Computed values

compound, space group, method, bulk modulus [GPa]
C₂TaY, "R3̄m, no. 166", DFT (PBEsol), 225